Computed values

Crystal	Space group	Method	Remark	Result
ZnP4	P4_12_12, #92	optB88-vdW//rev-vdW-DF2	not checked against measurements	harmonic formation enthalpy at 298 K relative to solid Zn and black P -0.122 eV atom⁻¹
rhombohedral B4C	-	r2SCAN+rVV10//rev-vdW-DF2	not checked against measurements	heat of formation at 298 K from harmonic phonons -0.053 eV atom⁻¹
RuAl6	Cmcm, #63	RPBE//rev-vdW-DF2	has imaginary modes	heat of formation at 298 K from harmonic phonons -0.315 eV atom⁻¹
Rh5Si3	Pbam, #55	r2SCAN+rVV10//rev-vdW-DF2	-	heat of formation at 298 K from harmonic phonons -0.780 eV atom⁻¹
PtI4	Pbca, #61	RPBE//rev-vdW-DF2	not checked against measurements	heat of formation at 298 K from solid platinum and I2 gas at 1 bar, with harmonic phonons -0.091 eV atom⁻¹
VZn3	Pm-3m, #221	r2SCAN+rVV10//rev-vdW-DF2	not checked against measurements	heat of formation at 298 K from harmonic phonons -0.096 eV atom⁻¹
TiF4	Pnma, #62	r2SCAN+rVV10//rev-vdW-DF2	not checked against measurements; has imaginary modes	heat of formation at 298 K from solid titanium and F2 gas at 1 bar, with harmonic phonons -3.637 eV atom⁻¹
B3 AlP	-	optB88-vdW//rev-vdW-DF2	not checked against measurements; has imaginary modes	harmonic formation enthalpy at 298 K relative to solid Al and black P -0.762 eV atom⁻¹
β-ZrI2	-	RPBE//rev-vdW-DF2	not checked against measurements	heat of formation at 298 K from solid zirconium and I2 gas at 1 bar, with harmonic phonons -0.837 eV atom⁻¹
VP2	C2/m, #12	rev-vdW-DF2	not checked against measurements	harmonic formation enthalpy at 298 K relative to solid V and black P -0.656 eV atom⁻¹
V4Zn5	I4/mmm, #139	r2SCAN+rVV10//rev-vdW-DF2	not checked against measurements	heat of formation at 298 K from harmonic phonons -0.086 eV atom⁻¹
CoP2	P2_1/c, #14	rev-vdW-DF2	not checked against measurements	harmonic formation enthalpy at 298 K relative to solid Co and black P -0.585 eV atom⁻¹
rhombohedral MoB2	-	r2SCAN+rVV10//rev-vdW-DF2	not checked against measurements	heat of formation at 298 K from harmonic phonons -0.467 eV atom⁻¹
V6Si5	Ibam	optB88-vdW//rev-vdW-DF2	-	heat of formation at 298 K from harmonic phonons -0.437 eV atom⁻¹
CaCl2-type PtO2	-	r2SCAN+rVV10//rev-vdW-DF2	not checked against measurements	heat of formation at 298 K from solid platinum and O2 gas at 1 bar, with harmonic phonons -0.656 eV atom⁻¹
Ti3P	P42/n	r2SCAN+rVV10//rev-vdW-DF2	not checked against measurements	harmonic formation enthalpy at 298 K relative to solid Ti and black P -0.956 eV atom⁻¹